{"formula": "Sr2HfZrO6", "sg": "Pmm2, no. 25", "xc": "PBEsol", "mean atomic volume [A^3/atom]": 14}
{"formula": "Sr2HfTiO6", "sg": "Pmm2", "xc": "MACE-MPA-0 (machine-learned potential)", "mean atomic volume [A^3/atom]": 13}
{"formula": "Cd3SeTe2", "sg": "I-4m2, no. 119", "xc": "PBEsol", "mean atomic volume [A^3/atom]": 32}
{"formula": "Sb2RuCoO6", "sg": "P4mm, no. 99", "case": "at 1 GPa", "xc": "r2SCAN", "density of states within about 0.2 eV of the Fermi energy [states/eV per atom]": 0.484, "spin polarisation in the vicinity of the Fermi level [%]": -58.76, "max. atomic spin moment ms [μ_B]": 2.784}
{"formula": "La3Ti2FeO9", "sg": "P4/mmm", "case": "at 16 GPa", "xc": "PET-OMat-S (machine-learned potential)", "mean atomic volume [A^3/atom]": 11}
{"formula": "Ta3NbAs3P", "sg": "C2, no. 5", "case": "+2.4% biaxial strain in the (001) plane, other dimensions held", "xc": "PBE", "strain-induced change in total energy [meV atom⁻¹]": 25.10, "mean in-plane stress σ∥ (positive = tensile) [GPa]": 9.289}
{"formula": "VCl3", "case": "two-dimensional crystal", "xc": "BLYP", "net magnetization [μB/atom]": 0.5}
{"formula": "P2Se3", "sg": "R-3m", "xc": "PBE+D3", "c44 [GPa]": 13.76, "ν (Hill average)": 0.233, "aggregate compressional wave velocity VP [km/s]": 3.909, "transverse sound velocity vt of the polycrystalline aggregate [km/s]": 2.305, "Debye temperature from elastic wave velocities [K]": 275.0}
{"formula": "Sn2CGe", "sg": "P-4m2, no. 115", "xc": "MACE-MPA-0 (machine-learned potential)", "mean atomic volume [A^3/atom]": 22}
{"formula": "Mg2GeZnS4", "sg": "P4mm", "xc": "r2SCAN", "mean atomic volume [A^3/atom]": 18}
{"formula": "RuNbO4", "sg": "Cmmm, no. 65", "case": "at 15 GPa", "xc": "PBE", "lattice constant a [Å]": 6.414, "b lattice parameter [Å]": 6.505, "c-axis length [Å]": 3.094, "ρ_calc [g/cc]": 6.637, "⟨dNN⟩ [Å]": 1.976, "smallest first-neighbour distance of oxygen [Å]": 1.968}
{"formula": "Cd4SSeTe2", "sg": "Pm, no. 6", "case": "-1.2% biaxial strain in the (001) plane", "xc": "PET-OMAD-S (machine-learned potential)", "strain-induced change in total energy [meV atom⁻¹]": 1.788, "mean in-plane stress σ∥ (positive = tensile) [GPa]": -0.780}